Calculated properties

1T-platinum diselenide (space group P-3m1, #164), under biaxial strain of -3% in the (0001) plane / PBE+D3(BJ) / lowest optical phonon at the zone centre (negative if imaginary): 166.4 cm⁻¹
ordered Si0.5Ge0.5 (space group Pmma, #51) / PET-OMat-S (machine-learned potential) / lowest optical phonon at the zone centre (negative if imaginary): 101.9 cm⁻¹
TiZrCa2O6 (space group P4mm, #99) / GGA-PBE / lowest optical phonon at the zone centre (negative if imaginary): 110.1 cm⁻¹
Sn2InCuO6 (space group R3, #146) / MACE-MPA-0 (machine-learned potential) / lowest optical phonon at the zone centre (negative if imaginary): 78.98 cm⁻¹
wurtzite magnesium selenide / GGA-PBEsol / lowest optical phonon at the zone centre (negative if imaginary): 53.74 cm⁻¹
VCa2N3 (space group C2/c, #15), at p = 2 GPa / GGA-PBEsol / lowest optical phonon at the zone centre (negative if imaginary): 78.63 cm⁻¹ / mean electronic relative permittivity: 7.123 / long-wavelength refractive index (mean over directions): 2.669
ordered Si0.625Ge0.375 (space group P-43m, #215), -2.25% [110] uniaxial strain, lateral dimensions fixed / GFN1-xTB (tight binding) / lowest optical phonon at the zone centre (negative if imaginary): 73.85 cm⁻¹
NaAgO (space group I4/mmm) / GGA-PBE / lowest optical phonon at the zone centre (negative if imaginary): 55.10 cm⁻¹ / mean electronic relative permittivity: 4.461 / long-wavelength refractive index (mean over directions): 2.112
B5P3As2 (space group R3m, #160), -1.5% [0001] uniaxial strain / GGA-PBEsol / lowest optical phonon at the zone centre (negative if imaginary): 106.0 cm⁻¹ / mean electronic relative permittivity: 9.559 / long-wavelength refractive index (mean over directions): 3.092 / birefringence (extraordinary less ordinary index): -0.018
NaInS2 (space group R-3m), +1% biaxial strain in the (0001) plane / GGA-PBEsol / lowest optical phonon at the zone centre (negative if imaginary): 119.8 cm⁻¹ / mean electronic relative permittivity: 6.075 / long-wavelength refractive index (mean over directions): 2.465
SnZrO3 (space group P4mm) / MACE-MPA-0 (machine-learned potential) / lowest optical phonon at the zone centre (negative if imaginary): -93.85 cm⁻¹
Sn6CuAu5 (space group P-3m1, #164) / SevenNet-0 (machine-learned potential) / lowest optical phonon at the zone centre (negative if imaginary): 20.38 cm⁻¹
copper aluminum ditelluride (space group P3m1, #156), under biaxial strain of -1% in the (0001) plane / GGA-PBEsol / lowest optical phonon at the zone centre (negative if imaginary): 32.95 cm⁻¹
D03 Cu3Al (space group Fm-3m) / EAM (force field) / lowest optical phonon at the zone centre (negative if imaginary): 160.9 cm⁻¹
Mn6TeSe5 (space group R32, #155) / MACE-MPA-0 (machine-learned potential) / lowest optical phonon at the zone centre (negative if imaginary): 66.30 cm⁻¹
Pd5AlI2, sheet, -0.75% uniaxial strain in its plane, at right angles to a shortest lattice vector / GGA-PBEsol / lowest optical phonon at the zone centre (negative if imaginary): 59.15 cm⁻¹
CuAuSb2 (space group P-3m1, #164) / GGA-PBE / lowest optical phonon at the zone centre (negative if imaginary): 63.27 cm⁻¹
AlInScN3 (space group I4mm, #107) / PET-OMAD-S (machine-learned potential) / lowest optical phonon at the zone centre (negative if imaginary): -108.8 cm⁻¹
marcasite-type ruthenium diarsenide, under biaxial strain of +1% in the (001) plane / r²SCAN / lowest optical phonon at the zone centre (negative if imaginary): 132.0 cm⁻¹
GeSn2SSe2 (space group P3m1, #156) / GGA-PBEsol / lowest optical phonon at the zone centre (negative if imaginary): 42.83 cm⁻¹
Cr4ZnCoO8 (space group F-43m, #216) / PET-OMat-S (machine-learned potential) / lowest optical phonon at the zone centre (negative if imaginary): 176.9 cm⁻¹
SnCo4P (space group P-6m2, #187) / SevenNet-0 (machine-learned potential) / lowest optical phonon at the zone centre (negative if imaginary): -140.2 cm⁻¹
rock-salt InSb (space group Fm-3m), +1.5% biaxial strain in the (001) plane, other dimensions held / LDA / lowest optical phonon at the zone centre (negative if imaginary): 92.12 cm⁻¹
BAlAsSb (space group R3m, #160) / SevenNet-l3i5 (machine-learned potential) / lowest optical phonon at the zone centre (negative if imaginary): 86.99 cm⁻¹
In3GaSe4 (space group P3m1) / PBE+D3(BJ) / lowest optical phonon at the zone centre (negative if imaginary): 18.61 cm⁻¹
Sn2CaBaO6 (space group P4/mmm, #123) / rigid-ion Morse (force field) / lowest optical phonon at the zone centre (negative if imaginary): -42.29 cm⁻¹
InAg (space group C2/m, #12), under biaxial strain of -2.4% in the (001) plane / GGA-PBEsol / lowest optical phonon at the zone centre (negative if imaginary): 64.45 cm⁻¹
Al3P2As (space group P3m1, #156) / GGA-PBE / lowest optical phonon at the zone centre (negative if imaginary): 78.62 cm⁻¹ / mean electronic relative permittivity: 8.567 / long-wavelength refractive index (mean over directions): 2.927 / birefringence (extraordinary less ordinary index): -0.002
InAlAsBi (space group Pm, #6) / revPBE+D3(BJ) / lowest optical phonon at the zone centre (negative if imaginary): 34.74 cm⁻¹
tungstenite (tungsten disulfide) (space group P63/mmc, #194) / optB88-vdW / lowest optical phonon at the zone centre (negative if imaginary): 25.51 cm⁻¹
AlSc6N7 (space group Immm, #71) / SevenNet-0+D3(BJ) (machine-learned potential) / lowest optical phonon at the zone centre (negative if imaginary): -64.69 cm⁻¹
Ge2SSe, sheet, +1.5% biaxial strain in its plane / GGA-PBE / lowest optical phonon at the zone centre (negative if imaginary): 77.72 cm⁻¹